First-principles data

Calculations on PtPdLa4Si6 [C2] with LDA (remark: doubtful: it includes the strain energy of another functional's geometry) yield a formation energy of -0.94 eV per atom.
Calculations on LuTaO4 [I41/a] with GGA-PBEsol yield a hole mass (harmonic mean over directions) of 1.885 m_e.